HSE run on A-type La2O3, copper replacing lanthanum, most stable configuration of each charge state (remark: not checked against measurements) finished: lowest diagonal component of the elastic dipole tensor in its principal axes, for charge state -2 and a Fermi level at the valence band edge (positive if it swells the crystal) = 4.8 eV, middle eigenvalue of the elastic dipole tensor, charge state -2, E_F at the valence band maximum (positive for lattice expansion) = 6.5 eV, largest elastic dipole eigenvalue at charge -2, Fermi energy at the valence-band maximum (positive if the lattice expands) = 7.0 eV
DD-r²SCAN run on InP, indium vacancy complexed with interstitial hydrogen, most stable configuration of each charge state finished: lowest diagonal component of the elastic dipole tensor in its principal axes, for charge state -1 and a Fermi level at the valence band edge (positive if it swells the crystal) = -5.6 eV, middle eigenvalue of the elastic dipole tensor, charge state -1, E_F at the valence band maximum (positive for lattice expansion) = -3.6 eV, largest elastic dipole eigenvalue at charge -1, Fermi energy at the valence-band maximum (positive if the lattice expands) = -2.0 eV
DD-r²SCAN run on Si, substitutional yttrium dopant, most stable configuration of each charge state finished: algebraically smallest eigenvalue of P_ij, the elastic dipole tensor, in the 0 charge state (positive if the crystal expands) = 5.2 eV, middle principal value of the elastic dipole tensor P_ij at q = 0 (positive = expands the crystal) = 6.3 eV, largest eigenvalue of the defect force-dipole tensor at charge 0 (positive when the defect expands the lattice) = 10.8 eV
r²SCAN run on theta-Al2O3, nitrogen replacing oxygen, most stable configuration of each charge state (remark: not checked against measurements) finished: lowest diagonal component of the elastic dipole tensor in its principal axes, for charge state +1 and a Fermi level at the valence band edge (positive if it swells the crystal) = -8.2 eV, middle eigenvalue of the elastic dipole tensor, charge state +1, E_F at the valence band maximum (positive for lattice expansion) = 6.7 eV, largest elastic dipole eigenvalue at charge +1, Fermi energy at the valence-band maximum (positive if the lattice expands) = 11.8 eV
DD-r²SCAN run on 4H-SiC, fluorine replacing carbon, most stable configuration of each charge state (remark: not checked against measurements) finished: lowest diagonal component of the elastic dipole tensor in its principal axes, for charge state +1 and a Fermi level at the valence band edge (positive if it swells the crystal) = -4.6 eV, middle eigenvalue of the elastic dipole tensor, charge state +1, E_F at the valence band maximum (positive for lattice expansion) = 5.5 eV, largest elastic dipole eigenvalue at charge +1, Fermi energy at the valence-band maximum (positive if the lattice expands) = 18.6 eV
HSE run on monoclinic HfO2, interstitial calcium, at the energy minimum of the migration path (remark: a rival form or path lies close; not checked against measurements) finished: lowest diagonal component of the elastic dipole tensor in its principal axes, for charge state +2 and a Fermi level at the valence band edge (positive if it swells the crystal) = 10.1 eV, middle eigenvalue of the elastic dipole tensor, charge state +2, E_F at the valence band maximum (positive for lattice expansion) = 22.9 eV, largest elastic dipole eigenvalue at charge +2, Fermi energy at the valence-band maximum (positive if the lattice expands) = 25.1 eV
DD-r²SCAN run on wurtzite ZnO (P63mc), Ti on Zn's site, in its lowest form at each charge (remark: not checked against measurements) finished: lowest diagonal component of the elastic dipole tensor in its principal axes, for charge state +2 and a Fermi level at the valence band edge (positive if it swells the crystal) = 5.4 eV, middle eigenvalue of the elastic dipole tensor, charge state +2, E_F at the valence band maximum (positive for lattice expansion) = 8.5 eV, largest elastic dipole eigenvalue at charge +2, Fermi energy at the valence-band maximum (positive if the lattice expands) = 8.5 eV
DD-r²SCAN run on β-Si3N4 (P63/m), magnesium replacing silicon complexed with the nitrogen vacancy, most stable configuration of each charge state (remark: the supercell may bias an open shell's anisotropy; not checked against measurements) finished: lowest diagonal component of the elastic dipole tensor in its principal axes, for charge state -2 and a Fermi level at the valence band edge (positive if it swells the crystal) = 5.1 eV, middle eigenvalue of the elastic dipole tensor, charge state -2, E_F at the valence band maximum (positive for lattice expansion) = 14.0 eV, largest elastic dipole eigenvalue at charge -2, Fermi energy at the valence-band maximum (positive if the lattice expands) = 17.5 eV
DD-r²SCAN run on Ge, substitutional chromium dopant, most stable configuration of each charge state finished: lowest diagonal component of the elastic dipole tensor in its principal axes, for charge state -1 and a Fermi level at the valence band edge (positive if it swells the crystal) = -1.6 eV, middle eigenvalue of the elastic dipole tensor, charge state -1, E_F at the valence band maximum (positive for lattice expansion) = -0.7 eV, largest elastic dipole eigenvalue at charge -1, Fermi energy at the valence-band maximum (positive if the lattice expands) = 7.2 eV
DD-r²SCAN run on α-quartz GeO2, interstitial hydrogen complexed with interstitial hydrogen, most stable configuration of each charge state (remark: not checked against measurements) finished: algebraically smallest eigenvalue of P_ij, the elastic dipole tensor, in the 0 charge state (positive if the crystal expands) = 3.3 eV, middle principal value of the elastic dipole tensor P_ij at q = 0 (positive = expands the crystal) = 3.6 eV, largest eigenvalue of the defect force-dipole tensor at charge 0 (positive when the defect expands the lattice) = 5.0 eV
GGA-PBEsol run on cubic TaC, interstitial hydrogen, at the energy minimum of the migration path (remark: not checked against measurements) finished: lowest principal elastic dipole moment (positive sign: defect expands the lattice) = 3.5 eV, second-largest principal component of the elastic dipole tensor (positive if the defect expands the lattice) = 7.7 eV, elastic dipole tensor, max. principal value (> 0 for expansion) = 7.7 eV
HSE run on zinc-blende GaAs (F-43m), interstitial H, in its lowest form at each charge finished: lowest diagonal component of the elastic dipole tensor in its principal axes, for charge state -1 and a Fermi level at the valence band edge (positive if it swells the crystal) = 0.8 eV, middle eigenvalue of the elastic dipole tensor, charge state -1, E_F at the valence band maximum (positive for lattice expansion) = 1.7 eV, largest elastic dipole eigenvalue at charge -1, Fermi energy at the valence-band maximum (positive if the lattice expands) = 1.7 eV
HSE run on MgO, interstitial nitrogen, at the energy minimum of the migration path (remark: a rival form or path lies close; not checked against measurements) finished: lowest diagonal component of the elastic dipole tensor in its principal axes, for charge state -1 and a Fermi level at the valence band edge (positive if it swells the crystal) = 11.1 eV, middle eigenvalue of the elastic dipole tensor, charge state -1, E_F at the valence band maximum (positive for lattice expansion) = 22.1 eV, largest elastic dipole eigenvalue at charge -1, Fermi energy at the valence-band maximum (positive if the lattice expands) = 22.7 eV
r²SCAN run on monoclinic ZrO2 (P21/c), Nb on Zr's site next to a vacancy of Zr, in the lowest form on its migration path (remark: a rival form or path lies close; not checked against measurements) finished: lowest diagonal component of the elastic dipole tensor in its principal axes, for charge state -3 and a Fermi level at the valence band edge (positive if it swells the crystal) = -2.6 eV, middle eigenvalue of the elastic dipole tensor, charge state -3, E_F at the valence band maximum (positive for lattice expansion) = 0.0 eV, largest elastic dipole eigenvalue at charge -3, Fermi energy at the valence-band maximum (positive if the lattice expands) = 12.7 eV
HSE run on AlN, interstitial hydrogen, at the energy minimum of the migration path (remark: a rival form or path lies close; not checked against measurements) finished: lowest diagonal component of the elastic dipole tensor in its principal axes, for charge state +1 and a Fermi level at the valence band edge (positive if it swells the crystal) = 3.3 eV, middle eigenvalue of the elastic dipole tensor, charge state +1, E_F at the valence band maximum (positive for lattice expansion) = 3.3 eV, largest elastic dipole eigenvalue at charge +1, Fermi energy at the valence-band maximum (positive if the lattice expands) = 13.4 eV
DD-r²SCAN run on rutile SnO2 (P42/mnm), ruthenium replacing tin, most stable configuration of each charge state (remark: the supercell may bias an open shell's anisotropy; not checked against measurements) finished: algebraically smallest eigenvalue of P_ij, the elastic dipole tensor, in the 0 charge state (positive if the crystal expands) = -6.3 eV, middle principal value of the elastic dipole tensor P_ij at q = 0 (positive = expands the crystal) = -5.9 eV, largest eigenvalue of the defect force-dipole tensor at charge 0 (positive when the defect expands the lattice) = -4.7 eV
GGA-PBEsol run on β-Ga2O3 (C2/m), beryllium replacing gallium complexed with the gallium vacancy, at the energy minimum of the migration path (remark: the pair may not be bound; a rival form or path lies close; not checked against measurements) finished: lowest diagonal component of the elastic dipole tensor in its principal axes, for charge state -4 and a Fermi level at the valence band edge (positive if it swells the crystal) = -5.5 eV, middle eigenvalue of the elastic dipole tensor, charge state -4, E_F at the valence band maximum (positive for lattice expansion) = -2.8 eV, largest elastic dipole eigenvalue at charge -4, Fermi energy at the valence-band maximum (positive if the lattice expands) = 1.0 eV
DD-r²SCAN run on wurtzite GaN (P63mc), B on Ga's site next to O on N's site, in its lowest form at each charge (remark: not checked against measurements) finished: lowest diagonal component of the elastic dipole tensor in its principal axes, for charge state +1 and a Fermi level at the valence band edge (positive if it swells the crystal) = -18.1 eV, middle eigenvalue of the elastic dipole tensor, charge state +1, E_F at the valence band maximum (positive for lattice expansion) = -13.8 eV, largest elastic dipole eigenvalue at charge +1, Fermi energy at the valence-band maximum (positive if the lattice expands) = -0.6 eV
HSE run on ordered Hf0.5Zr0.5O2 (Pc), interstitial zinc, ordered alloy, at the energy minimum of the migration path (remark: a rival form or path lies close; not checked against measurements) finished: lowest diagonal component of the elastic dipole tensor in its principal axes, for charge state +2 and a Fermi level at the valence band edge (positive if it swells the crystal) = 12.2 eV, middle eigenvalue of the elastic dipole tensor, charge state +2, E_F at the valence band maximum (positive for lattice expansion) = 15.1 eV, largest elastic dipole eigenvalue at charge +2, Fermi energy at the valence-band maximum (positive if the lattice expands) = 27.6 eV
RPBE run on theta-CuAl2, copper antisite on the aluminum site (remark: not checked against measurements) finished: lowest principal elastic dipole moment (positive sign: defect expands the lattice) = -4.0 eV, second-largest principal component of the elastic dipole tensor (positive if the defect expands the lattice) = -2.2 eV, elastic dipole tensor, max. principal value (> 0 for expansion) = -0.2 eV
HSE run on zircon-type HfSiO4, germanium replacing hafnium, most stable configuration of each charge state (remark: not checked against measurements) finished: algebraically smallest eigenvalue of P_ij, the elastic dipole tensor, in the 0 charge state (positive if the crystal expands) = -17.3 eV, middle principal value of the elastic dipole tensor P_ij at q = 0 (positive = expands the crystal) = -14.1 eV, largest eigenvalue of the defect force-dipole tensor at charge 0 (positive when the defect expands the lattice) = -0.5 eV
HSE run on ZrSiO4 (I41/amd), interstitial hydrogen, most stable configuration of each charge state (remark: not checked against measurements) finished: lowest diagonal component of the elastic dipole tensor in its principal axes, for charge state -1 and a Fermi level at the valence band edge (positive if it swells the crystal) = -2.6 eV, middle eigenvalue of the elastic dipole tensor, charge state -1, E_F at the valence band maximum (positive for lattice expansion) = 4.4 eV, largest elastic dipole eigenvalue at charge -1, Fermi energy at the valence-band maximum (positive if the lattice expands) = 13.4 eV
GGA-PBEsol run on fluorite-type CoSi2 (Fm-3m), Cr on Co's site (remark: not checked against measurements) finished: lowest principal elastic dipole moment (positive sign: defect expands the lattice) = 1.2 eV, second-largest principal component of the elastic dipole tensor (positive if the defect expands the lattice) = 8.5 eV, elastic dipole tensor, max. principal value (> 0 for expansion) = 8.5 eV
HSE run on cubic Y2O3, chlorine replacing oxygen complexed with the oxygen vacancy, at the energy minimum of the migration path (remark: a rival form or path lies close; not checked against measurements) finished: lowest diagonal component of the elastic dipole tensor in its principal axes, for charge state +3 and a Fermi level at the valence band edge (positive if it swells the crystal) = 6.4 eV, middle eigenvalue of the elastic dipole tensor, charge state +3, E_F at the valence band maximum (positive for lattice expansion) = 15.2 eV, largest elastic dipole eigenvalue at charge +3, Fermi energy at the valence-band maximum (positive if the lattice expands) = 17.7 eV
GGA-PBEsol run on L12 Al3Sc (Pm-3m), silicon replacing aluminum (remark: not checked against measurements) finished: lowest principal elastic dipole moment (positive sign: defect expands the lattice) = -2.6 eV, second-largest principal component of the elastic dipole tensor (positive if the defect expands the lattice) = -2.6 eV, elastic dipole tensor, max. principal value (> 0 for expansion) = -1.2 eV
GGA-PBEsol run on Nb, rhenium-vacancy complex, at the energy minimum of the migration path (remark: this method missed its lab check) finished: lowest principal elastic dipole moment (positive sign: defect expands the lattice) = -13.2 eV, second-largest principal component of the elastic dipole tensor (positive if the defect expands the lattice) = -13.2 eV, elastic dipole tensor, max. principal value (> 0 for expansion) = -12.7 eV
r²SCAN run on Si2N2O (Cmc21), nitrogen antisite on the oxygen site, most stable configuration of each charge state (remark: not checked against measurements) finished: lowest diagonal component of the elastic dipole tensor in its principal axes, for charge state -1 and a Fermi level at the valence band edge (positive if it swells the crystal) = 1.2 eV, middle eigenvalue of the elastic dipole tensor, charge state -1, E_F at the valence band maximum (positive for lattice expansion) = 3.0 eV, largest elastic dipole eigenvalue at charge -1, Fermi energy at the valence-band maximum (positive if the lattice expands) = 10.0 eV
HSE run on BN (F-43m), carbon replacing boron complexed with the boron vacancy, most stable configuration of each charge state (remark: not checked against measurements) finished: lowest diagonal component of the elastic dipole tensor in its principal axes, for charge state -1 and a Fermi level at the valence band edge (positive if it swells the crystal) = -5.5 eV, middle eigenvalue of the elastic dipole tensor, charge state -1, E_F at the valence band maximum (positive for lattice expansion) = 3.2 eV, largest elastic dipole eigenvalue at charge -1, Fermi energy at the valence-band maximum (positive if the lattice expands) = 4.9 eV
r²SCAN run on FeSi-type CoSi, niobium replacing cobalt (remark: not checked against measurements) finished: lowest principal elastic dipole moment (positive sign: defect expands the lattice) = 20.6 eV, second-largest principal component of the elastic dipole tensor (positive if the defect expands the lattice) = 20.6 eV, elastic dipole tensor, max. principal value (> 0 for expansion) = 26.6 eV
DD-r²SCAN run on InGaZnO4 (P2/m), tungsten replacing indium complexed with a zinc antisite on the gallium site, ordered cation arrangement, most stable geometry at each charge q (remark: the supercell may bias an open shell's anisotropy; not checked against measurements) finished: algebraically smallest eigenvalue of P_ij, the elastic dipole tensor, in the 0 charge state (positive if the crystal expands) = -0.5 eV, middle principal value of the elastic dipole tensor P_ij at q = 0 (positive = expands the crystal) = 0.7 eV, largest eigenvalue of the defect force-dipole tensor at charge 0 (positive when the defect expands the lattice) = 1.5 eV
HSE run on bixbyite In2O3 (Ia-3), Cu on In's site, in its lowest form at each charge (remark: the spin is unsure; the supercell may bias an open shell's anisotropy; not checked against measurements) finished: lowest diagonal component of the elastic dipole tensor in its principal axes, for charge state +1 and a Fermi level at the valence band edge (positive if it swells the crystal) = -8.3 eV, middle eigenvalue of the elastic dipole tensor, charge state +1, E_F at the valence band maximum (positive for lattice expansion) = -7.5 eV, largest elastic dipole eigenvalue at charge +1, Fermi energy at the valence-band maximum (positive if the lattice expands) = -4.8 eV
RPBE run on α-MoSi2 (I4/mmm), Mg on Mo's site (remark: not checked against measurements) finished: lowest principal elastic dipole moment (positive sign: defect expands the lattice) = 7.0 eV, second-largest principal component of the elastic dipole tensor (positive if the defect expands the lattice) = 8.2 eV, elastic dipole tensor, max. principal value (> 0 for expansion) = 8.2 eV